Calculated properties

At the r2SCAN+rVV10 shifted to the HSE06 gap level, C8H10Cl2N6Zn (C2/c) shows an onset of direct absorption at 1 per μm of 3.09 eV, a theoretical onset above band gap of 0.00 eV, an onset of direct absorption at 10 per μm of 3.38 eV, a direct absorption at 589 nm of 0.00 per μm and an efficiency of an ideal solar cell 0.5 μm thick by direct absorption of 3.6 %.
According to r2SCAN+rVV10 shifted to the HSE06 gap, C9H18O5 (P21) has an onset of direct absorption at 1 per μm of 6.97 eV, a theoretical onset above band gap of 0.16 eV, an onset of direct absorption at 10 per μm of 8.01 eV, a direct absorption at 589 nm of 0.00 per μm and an efficiency of an ideal solar cell 0.5 μm thick by direct absorption of 0.0 %.
At the r2SCAN+U shifted to the HSE06 gap level, CsNa2MoF6 (P21/c) shows an onset of direct absorption at 1 per μm of 6.97 eV, a theoretical onset above band gap of 3.11 eV, an onset of direct absorption at 10 per μm of 8.26 eV, a direct absorption at 589 nm of 0.00 per μm and an efficiency of an ideal solar cell 0.5 μm thick by direct absorption of 0.0 %.
According to r2SCAN shifted to the HSE06 gap, NbAsO4 (P-1) has an onset of direct absorption at 1 per μm of 3.52 eV, a theoretical onset above band gap of 0.13 eV, an onset of direct absorption at 10 per μm of 3.81 eV, a direct absorption at 589 nm of 0.00 per μm and an efficiency of an ideal solar cell 0.5 μm thick by direct absorption of 1.2 %.
At the r2SCAN shifted to the HSE06 gap level, Pr6Si4S17 (P-1) (remark: 4f levels left out) shows an onset of direct absorption at 1 per μm of 3.60 eV, a theoretical onset above band gap of 0.13 eV, an onset of direct absorption at 10 per μm of 4.00 eV, a direct absorption at 589 nm of 0.00 per μm and an efficiency of an ideal solar cell 0.5 μm thick by direct absorption of 0.9 %.
According to r2SCAN shifted to the HSE06 gap, NaTlSiO4 (Pnma) has an onset of direct absorption at 1 per μm of 3.45 eV, a theoretical onset above band gap of 0.55 eV, an onset of direct absorption at 10 per μm of 4.31 eV, a direct absorption at 589 nm of 0.00 per μm and an efficiency of an ideal solar cell 0.5 μm thick by direct absorption of 1.3 %.
According to r2SCAN+U shifted to the HSE06 gap, MnSn2F6 (C2/c) has an onset of direct absorption at 1 per μm of 4.79 eV, a theoretical onset above band gap of 0.68 eV, an onset of direct absorption at 10 per μm of 5.43 eV, a direct absorption at 589 nm of 0.00 per μm and an efficiency of an ideal solar cell 0.5 μm thick by direct absorption of 0.0 %.
At the r2SCAN+rVV10 shifted to the HSE06 gap level, C10H16Cl2N4O8 (P-1) shows an onset of direct absorption at 1 per μm of 6.06 eV, a theoretical onset above band gap of 0.06 eV, an onset of direct absorption at 10 per μm of 6.06 eV, a direct absorption at 589 nm of 0.00 per μm and an efficiency of an ideal solar cell 0.5 μm thick by direct absorption of 0.0 %.
According to r2SCAN+U+rVV10 shifted to the HSE06 gap, C6H24Ba2N2NiO24 (P-1) has an onset of direct absorption at 1 per μm of 5.57 eV, a theoretical onset above band gap of 0.66 eV, an onset of direct absorption at 10 per μm of 6.62 eV, a direct absorption at 589 nm of 0.00 per μm and an efficiency of an ideal solar cell 0.5 μm thick by direct absorption of 0.0 %.
At the r2SCAN shifted to the HSE06 gap level, RbHg2F5 (Cmcm) shows an onset of direct absorption at 1 per μm of 3.68 eV, a theoretical onset above band gap of 0.61 eV, an onset of direct absorption at 10 per μm of 4.81 eV, a direct absorption at 589 nm of 0.00 per μm and an efficiency of an ideal solar cell 0.5 μm thick by direct absorption of 0.8 %.
At the r2SCAN shifted to the HSE06 gap level, Cs2Pu3O8(SeO3)2 (P-1) shows an onset of direct absorption at 1 per μm of 2.87 eV, a theoretical onset above band gap of 0.13 eV, an onset of direct absorption at 10 per μm of 3.00 eV, a direct absorption at 589 nm of 0.00 per μm and an efficiency of an ideal solar cell 0.5 μm thick by direct absorption of 5.8 %.
According to r2SCAN+rVV10 shifted to the HSE06 gap, SrB2Se6 (Cmc21) has an onset of direct absorption at 1 per μm of 3.05 eV, a theoretical onset above band gap of 0.36 eV, an onset of direct absorption at 10 per μm of 3.32 eV, a direct absorption at 589 nm of 0.00 per μm and an efficiency of an ideal solar cell 0.5 μm thick by direct absorption of 4.1 %.